## Tc3NiP4 (Pm, #6)
r2SCAN results
average atomic basin volume of technetium from Bader analysis: 13.3 Å^3
average atomic basin volume of nickel from Bader analysis: 10.2 Å^3
average atomic basin volume of phosphorus from Bader analysis: 13.9 Å^3